Compound & Method & Valence offset (film less substrate) [eV] & Conduction offset (film less substrate) [eV] & observed \\
\hline
cubic gallium phosphide (110)/cubic germanium(100) heterojunction, lattice match 4 & r²SCAN+rVV10 with HSE06 band edges & -1.03 & 0.507 & the interface of Ge with GaP: valence band offset = 0.8 eV (in size, (110) face, amorphous Ge on GaP(110), photoemission), conduction band offset = 0.77 eV (in size, (110) face, amorphous Ge on GaP(110), photoemission) \\
cubic lithium chloride (100)/orthorhombic red lead (100) heterojunction & r²SCAN+rVV10 with HSE06 band edges & -1.32 & 4.83 & - \\
silica(101) (P4$_1$2$_1$2)/trigonal Ba$_5$Ta$_4$O$_{15}$(0001) heterojunction & r²SCAN+rVV10 with HSE06 band edges & -3.75 & -0.547 & - \\
cubic rubidium hydride (100)/tetragonal cadmium tin phosphide (110) heterojunction, lattice match 3 & r²SCAN+rVV10 with HSE06 band edges & -0.308 & 2.40 & - \\